Simulation summary

| Compound | Case | Method | Remark | Enthalpy of mixing from the two-dimensional end members NbWSe4 and NbWTe4 of the same structure type [meV/atom] |
|---|---|---|---|---|
| NbWTe2Se2 | 2D slab | DFT-PBE | doubtful: it includes the strain energy of another functional's geometry | 8.131 |